HSE06-D3(BJ)//r²SCAN+rVV10 predicts that the etch reaction NiCl2(s) + 2 pyridine(g) → NiCl2(py)2(g) (py = pyridine) of bulk solid phase of NiCl$_2$ (R-3m) (remark: only r2SCAN+rVV10 has a lab check's verdict; a structure isn't fully relaxed; another spin state is close in energy) has an overall energy of reaction per atom etched of -0.08 eV.
r²SCAN+rVV10 predicts that the reaction Co* + 2 HCl(g) + 2 PMe3(g) → CoCl2(PMe3)2(g) + H2(g) at the added Co atom (originally bonded to 3 Co) on Co(0001) with an adatom (1.31 nm² cell) (remark: not checked against measurements; another spin state is close in energy) has an overall energy of reaction per atom etched of -2.97 eV.
RPBE//r²SCAN+rVV10 gives the reaction Al* + 3 F* + 3 CH4(g) → Al vacancy + Al(CH3)3(g) + 3 HF(g) at a top Al atom (originally bonded to 3 O and 3 F) on fluorinated α-Al$_2$O$_3$(0001) with 15.3 F/nm² (A = 1.37 nm² per surface cell) (remark: r2SCAN+rVV10 missed its lab check on which materials etch) an overall energy of reaction per atom etched of 8.05 eV.
HSE06-D3(BJ)//r²SCAN+rVV10 predicts that the etch reaction SnO2(s) + 4 HCOOH(g) → Sn(HCOO)4(g) + 2 H2O(g) of bulk solid phase of SnO$_2$ (P42/mnm) (remark: only r2SCAN+rVV10 has a lab check's verdict) has an overall energy of reaction per atom etched of 0.74 eV.
RPBE//r²SCAN+rVV10 predicts that the reaction Hf* + 4 F* + 2 HCl(g) → Hf vacancy + HfF2Cl2(g) + 2 HF(g) at a top Hf atom (originally bonded to 5 F and 1 O) on F-covered amorphous HfO$_2$ (6.7 F atoms/nm²) (A = 1.19 nm² per surface cell) (remark: r2SCAN+rVV10 missed its lab check on which materials etch; one patch of a glass that a learned potential made; the surface is metastable, as it has a lower form) has an overall energy of reaction per atom etched of 1.95 eV.
rev-vdW-DF2//r²SCAN+rVV10 predicts that the reaction In* + 3 H(Me2amd)(g) → In vacancy holding 3 H + In(Me2amd)3(g) (Me2amd = N,N'-dimethylacetamidinate) at a top In atom (originally bonded to 5 O) on bare bixbyite-type In$_2$O$_3$(111) (A = 1.78 nm² per surface cell) (remark: r2SCAN+rVV10 missed its lab check on which materials etch) has an overall energy of reaction per atom etched of 0.02 eV.
ωB97M-V//r²SCAN+rVV10 gives the etch reaction ZrF4(s) + 2 H2(g) → ZrH2F2(g) + 2 HF(g) of bulk solid phase of ZrF$_4$ (C2/c) (remark: only r2SCAN+rVV10 has a lab check's verdict) an overall energy of reaction per atom etched of 6.98 eV.
r²SCAN+rVV10 gives the reaction Al* + 3 F* + Sn(acac)2(g) → AlF2(acac)(g) + SnF(acac)(g) at the added Al atom (originally bonded to 5 F) on α-AlF$_3$(01$\bar{1}$2) with one extra AlF$_3$ formula unit (A = 1.92 nm² per surface cell) (remark: this method missed its lab check on which materials etch) an overall energy of reaction per atom etched of 2.09 eV.
r²SCAN+rVV10 gives the reaction Co* + 2 Cl* + 2 Hhfac(g) → Co vacancy + Co(hfac)2(g) + 2 HCl(g) at a top Co atom (originally bonded to 5 Cl) on (10$\bar{1}$4) surface of CoCl$_2$ (A = 1.49 nm² per surface cell) (remark: this method missed its lab check on which materials etch; another spin state is close in energy) an overall energy of reaction per atom etched of 2.00 eV.
rev-vdW-DF2//r²SCAN+rVV10 gives the reaction Li* + F* + 2 CO(g) → Li vacancy + LiF(CO)2(g) at a top Li atom (originally bonded to 5 F) on (100) surface of LiF (A = 1.18 nm² per surface cell) (remark: not checked against measurements) an overall energy of reaction per atom etched of 3.09 eV.
r²SCAN+rVV10 gives the reaction Zr* + 4 F* + 4 Hacac(g) → Zr vacancy + Zr(acac)4(g) + 4 HF(g) at a top Zr atom (originally bonded to 6 F) on ZrF$_4$ (β polymorph), ($\bar{1}$11) surface (A = 1.80 nm² per surface cell) (remark: this method missed its lab check on which materials etch) an overall energy of reaction per atom etched of 2.81 eV.
ωB97M-V//r²SCAN+rVV10 gives the etch reaction ZnCl2(s) + HNMe2(g) → ZnCl(NMe2)(g) + HCl(g) of bulk solid phase of ZnCl$_2$ (Pna21) (remark: only r2SCAN+rVV10 has a lab check's verdict) an overall energy of reaction per atom etched of 2.86 eV.
HSE06-D3(BJ)//r²SCAN+rVV10 predicts that the reaction Y* + 3 F* + NH3(g) → Y vacancy + YF3(NH3)(g) at a top Y atom (originally bonded to 8 F) on (010) surface of YF$_3$ (A = 1.66 nm² per surface cell) (remark: not checked against measurements) has an overall energy of reaction per atom etched of 4.63 eV.
RPBE//r²SCAN+rVV10 gives the etch reaction InF3(s) + HI(g) → InF2I(g) + HF(g) of bulk solid phase of InF$_3$ (R-3c) (remark: only r2SCAN+rVV10 has a lab check's verdict) an overall energy of reaction per atom etched of 0.95 eV.
RPBE//r²SCAN+rVV10 gives the reaction Hf* + 4 F* + Hhfac(g) → Hf vacancy + HfF3(hfac)(g) + HF(g) at a top Hf atom (originally bonded to 6 F) on a-HfF$_4$ (A = 1.39 nm² per surface cell) (remark: r2SCAN+rVV10 missed its lab check on which materials etch; one site of one small amorphous model) an overall energy of reaction per atom etched of 0.92 eV.
HSE06-D3(BJ)//r²SCAN+rVV10 gives the reaction Hf* + 4 F* + 4 HBr(g) → Hf vacancy + HfBr4(g) + 4 HF(g) at a top Hf atom (originally bonded to already come out onto the surface, 6.3 Å from its site, and has 6 F) on fluorinated monoclinic HfO$_2$($\bar{1}$11) surface at a F coverage of 18.3 nm⁻² (rebuilt surface geometry, in-plane cell area 1.31 nm²) (remark: r2SCAN+rVV10 missed its lab check on which materials etch; the surface has many rebuilt forms, and lower ones may exist; the surface is metastable, as it has a lower form) an overall energy of reaction per atom etched of 3.05 eV.